Simulation summary

formula & symmetry & method & remark & result \\
\hline
TmTb$_{2}$Li$_{3}$Se$_{6}$ & C2/m, no. 12 & DFT (r2SCAN) & 4f levels left out & E$_{hull}$ 1 meV atom⁻¹; calculated density 5.90 g cm⁻³ \\
In$_{2}$Pt$_{2}$PdZr$_{3}$Mg & Amm2, orthorhombic & DFT (r2SCAN) & - & E$_{f}$ -0.83 eV per atom \\
MgIn$_{6}$Sn intermetallic & P4/mmm, tetragonal & DFT (r2SCAN) & - & density of states at the Fermi level with spin-orbit coupling 0.47 per eV per atom \\
C$_{34}$H$_{22}$F$_{4}$ & P$\bar{1}$, triclinic & r2SCAN+rVV10 & - & number of electrons in occupied 2p states per C atom 2.7; barycentre of the filled part of the C 2p band referenced to the valence band edge E$_{v}$ -5.25 eV; number of electrons in occupied 1s states per H atom 0.7; barycentre of the filled part of the H 1s band referenced to the valence band edge E$_{v}$ -6.29 eV; number of electrons in occupied 2p states per F atom 5.2; barycentre of the filled part of the F 2p band referenced to the valence band edge E$_{v}$ -6.83 eV \\
sodium actinium plutonium sulfide (Na$_{4}$Ac$_{3}$PuS$_{8}$) & R$\bar{3}$m, rhombohedral & r2SCAN+rVV10 shifted to the HSE06 gap & - & index of refraction at 589 nm for light polarized perpendicular to the c-axis 2.19; n (E ∥ c, λ = 589 nm) 2.06 \\
strontium platinum germanide (SrPtGe) & I4$_{1}$md, tetragonal & DFT (r2SCAN) & - & N_4d(E$_{F}$) of Sr in states/(eV·Sr atom) 0.26; N_5d(E$_{F}$) of Pt in states/(eV·Pt atom) 0.28; N_4s(E$_{F}$) of Ge in states/(eV·Ge atom) 0.023; N_4p(E$_{F}$) of Ge in states/(eV·Ge atom) 0.48 \\
vanadium ruthenium silicide (V$_{3}$Ru$_{3}$Si$_{2}$) & R3m, rhombohedral & DFT (r2SCAN) & - & E$_{f}$ -0.62 eV per atom \\
CeTlTeS & R3m, rhombohedral & r2SCAN+rVV10 & - & ab-plane effective electron mass 12 m_e \\